Calculated properties

1. RbCrSe2 [P-3m1]: mBEEF net spin moment 0.75 Bohr magnetons per atom
2. Co2NiAg [I4/mmm, no. 139], (100)-oriented surface, thickness t = 7.1 Å: DFT (r2SCAN) net spin moment 1.17 Bohr magnetons per atom
3. LiFeN [Pmn21, no. 31], (100)-oriented surface, thickness t = 5.7 Å: DFT (PBEsol) net spin moment 0.31 Bohr magnetons per atom
4. RePtFe2 [C2/m, no. 12]: DFT (PBEsol) (remark: not the ground state) net spin moment 0.40 Bohr magnetons per atom
5. Fe4Pt5Ni4 [I4/m]: DFT (r2SCAN) net spin moment 1.37 Bohr magnetons per atom
6. Mn2Ga5 [P4/mbm, no. 127], (100)-oriented surface, thickness t = 13.0 Å: hybrid DFT (HSE06) net spin moment 1.01 Bohr magnetons per atom
7. UNi2P2 [I4/mmm, no. 139]: hybrid DFT (HSE06) net spin moment 0.50 Bohr magnetons per atom
8. NiVO4 [C2/m, no. 12], (001)-oriented surface, thickness t = 12.0 Å: r²SCAN+rVV10 net spin moment 0.17 Bohr magnetons per atom